Calculated properties

Task: estimate the PBE+D3 result for a 2D slab of GaSbSe₂Te (space group R3m) (2 layers) (remark: doubtful).
Answer: vacuum work function 5.35 eV

Task: estimate the SCAN result for the (001) face of Mo₂WSi₆ (space group C222) (19.7 Å film).
Answer: vacuum work function 4.21 eV

Q: What does PBE+D3 give for the (100) surface of Sr2Ca2Bi2O (space group Imm2) (12.0 Å film) (remark: doubtful)?
A: The vacuum work function is 2.44 eV.

Task: estimate the DFT-PBE result for the (10-10) face of Al₅W (space group P6₃22) (8.5 Å film).
Answer: vacuum work function 4.17 eV

Task: estimate the DFT-PBE result for the (11-20) face of FeNi (space group R-3m) (5.0 Å film).
Answer: vacuum work function 4.27 eV

Q: What does WC give for the (010) face of Ru₂PAs (space group Pmn2₁) (16.9 Å film)?
A: The vacuum work function is 4.57 eV.

Q: What does DFT-PBE give for the (10-10) face of AgAu (space group R-3m) (5.1 Å film)?
A: The vacuum work function is 4.79 eV.

Q: What does DFT-PBE give for the (001) face of aluminium (Al) (space group Fm-3m) (6.0 Å film)?
A: The vacuum work function is 4.43 eV.
As measured, it has a work function of 4.41 eV (fcc, (001) face).

Task: estimate the DFT-PBE result for the (010) face of Ru₄Nb₃Ta (space group Cmmm) (12.0 Å film).
Answer: vacuum work function 4.38 eV

Q: What does DFT-PBE give for a 2D slab of ReMoS₄ (space group Pmmn) (4 layers)?
A: The vacuum work function is 4.25 eV.

Task: estimate the DFT-r2SCAN result for the (110) face of Rh₂WTi (space group P4/mmm) (3.9 Å film).
Answer: vacuum work function 4.34 eV

Q: What does DFT (LDA) give for the (110) surface of MgAg (space group Pm-3m) (6.9 Å film)?
A: The vacuum work function is 4.21 eV.